When Ba7In(BO3)6 (space group R-3) is calculated with r²SCAN, the occupation n_2p per B atom is 1.1, the occupied B 2p band center relative to the Fermi level is -3.88 eV, the occupation n_2p per O atom is 5.1 and the occupied O 2p band center relative to the Fermi level is -2.34 eV.

When C24H20Cl2N4 (space group P-1) is calculated with r²SCAN+rVV10, the electron density-of-states effective mass is 4.3 m₀, the N_c at 300 K is 2.3e+20 cm⁻³, the energy offset of the second conduction band from the first is 0.05 eV, the m_h* is 2.3 m₀, the density-of-states mass m_d* for holes is 3.2 m₀ and the hole effective density of states (Nv) at 300 K is 1.5e+20 cm⁻³.

We ran r²SCAN on As1 Fr2 Na1 O4 (space group P2_1/m) and found that its mean atoms-in-molecules (AIM) charge on Fr is 0.87 e, its mean atoms-in-molecules (AIM) charge on Na is 0.89 e, its mean atoms-in-molecules (AIM) charge on As is 2.73 e and its mean atoms-in-molecules (AIM) charge on O is -1.34 e.

When K3CePu3Se8 (space group R-3m) is calculated with r²SCAN+rVV10, the magnetic moment is 1.00 μB/atom.

We ran r²SCAN on Fe15Ir (space group Pm-3m) and found that its μ_Ir is 0.67 μ_B.

When C1 Mg1 Sb1 Sc2 (space group P4/mmm) is calculated with r²SCAN, the principal EFG component V_zz at the Sc site is -12.1 ×10²¹ V/m², the Sc quadrupolar asymmetry parameter η_Q is 0.17, the abs(C_Q) for Sc is 64.2 MHz, the highest-frequency Sc NQR line is 13.7 MHz, the principal EFG component V_zz at the Mg site is -4.75 ×10²¹ V/m² and the Mg quadrupolar asymmetry parameter η_Q is 0.00.

When As1 Bi1 Co1 (space group P2_1/c) is calculated with r²SCAN, the ε_2 at 3 eV excluding the intraband (Drude) term is 29 and the ε_2 at 5 eV excluding the intraband (Drude) term is 9.4.

When ordered inverse spinel Mg2SnO4 (space group P4_122) is calculated with r²SCAN, the occupation n_5s per Sn atom is 0.7, the normalized first moment of the occupied Sn 5s projected density of states about the VBM is -5.68 eV, the occupation n_5p per Sn atom is 0.9, the normalized first moment of the occupied Sn 5p projected density of states about the VBM is -3.26 eV, the occupation n_2p per O atom is 5.3 and the normalized first moment of the occupied O 2p projected density of states about the VBM is -1.65 eV.

When Au1 P10 (space group P-1) is calculated with r²SCAN+rVV10, the calculated band gap is 1.06 eV.

We ran r²SCAN+rVV10 on Bi2 In1 Na3 (space group P2_1/c) and found that its mean atoms-in-molecules (AIM) charge on Na is 0.81 e, its mean atoms-in-molecules (AIM) charge on In is 0.20 e and its mean atoms-in-molecules (AIM) charge on Bi is -1.31 e.

When Al1 Cl4 Li1 (space group P2_1/c) is calculated with r²SCAN, the electron density-of-states effective mass is 0.50 m₀, the N_c at 300 K is 8.8e+18 cm⁻³, the energy offset of the second conduction band from the first is 0.66 eV, the m_h* is 12 m₀, the density-of-states mass m_d* for holes is 15 m₀ and the hole effective density of states (Nv) at 300 K is 1.4e+21 cm⁻³.

When Bi1 O8 Rb3 V2 (space group P-3m1) is calculated with HSE, the calculated band gap is 4.60 eV.

We ran r²SCAN on MnNi5 (space group P4/mmm) and found that its saturation magnetic polarisation J_s is 0.022 T and its spin polarization of the density of states at the Fermi level is 2 %.

When F1 Nb3 O7 (space group Cm) is calculated with r²SCAN shifted to the HSE06 gap, the long-wavelength refractive index is 2.18, the electronic part of the relative permittivity (ε_el) is 4.74, the 589 nm refractive index is 2.24, the double refraction at long wavelengths is 0.248, the birefringence value (Δn) at λ = 589 nm is 0.279 and the V_d is 26.

When Cl1 H2 Rb1 (space group Pmmn) is calculated with r²SCAN+rVV10, the ΔE_f is -1.11 eV/atom.

When ScHfRh2 (space group P4/mmm) is calculated with r²SCAN, the ε_2 at 0.5 eV excluding the intraband (Drude) term is 55, the ε_2 at 0.75 eV excluding the intraband (Drude) term is 26, the ε_2 at 1 eV excluding the intraband (Drude) term is 14, the ε_2 at 1.25 eV excluding the intraband (Drude) term is 11, the ε_2 at 1.5 eV excluding the intraband (Drude) term is 12 and the ε_2 at 2 eV excluding the intraband (Drude) term is 9.4.